{"formula": "GaCuRhTi", "sg": "F-43m, no. 216", "xc": "r2SCAN meta-GGA", "formation energy [eV/atom]": -0.56}
{"formula": "Pt2RhRu", "sg": "Cm, no. 8", "xc": "r2SCAN meta-GGA", "formation energy [eV/atom]": -0.01}
{"formula": "CsAu", "sg": "Cmcm", "xc": "r2SCAN meta-GGA", "formation energy [eV/atom]": -0.37}
{"formula": "PdKPS4", "sg": "I4/mcm, no. 140", "xc": "r2SCAN+rVV10", "formation energy [eV/atom]": -0.73}
{"formula": "Mn2SrS4", "sg": "Fdd2, no. 43", "xc": "r2SCAN meta-GGA", "formation energy [eV/atom]": -1.32}
{"formula": "Bi2Pd2Sr", "sg": "P2_1/m, no. 11", "xc": "r2SCAN+rVV10", "formation energy [eV/atom]": -0.64}
{"formula": "Pd4Mg3Y2", "sg": "P-3m1, no. 164", "xc": "r2SCAN meta-GGA", "formation energy [eV/atom]": -0.68}
{"formula": "ScZrGe2", "sg": "Amm2", "xc": "r2SCAN meta-GGA", "formation energy [eV/atom]": -0.88}
{"formula": "AlCu2Hf2", "sg": "P4/mbm, no. 127", "xc": "r2SCAN meta-GGA", "formation energy [eV/atom]": -0.31}
{"formula": "PdMg3Ca", "sg": "Pnma, no. 62", "xc": "r2SCAN meta-GGA", "formation energy [eV/atom]": -0.38}
{"formula": "Hf5Zr5Sn6", "sg": "Amm2", "xc": "r2SCAN meta-GGA", "formation energy [eV/atom]": -0.55}
{"formula": "IrMg3Ba", "sg": "Pm-3m, no. 221", "xc": "r2SCAN meta-GGA", "formation energy [eV/atom]": -0.27}